Computed values

* amorphous In-Zn oxide (In:Zn = 5:1), defect-free: r2SCAN with semicore states (remark: such values missed their lab check; a learned potential made the glass) highest average absolute ⁶⁷Zn quadrupole coupling constant C_Q of 7 quenched models 24.1 MHz, 1σ of the mean absolute ⁶⁷Zn C_Q over 7 quenched samples 1.8 MHz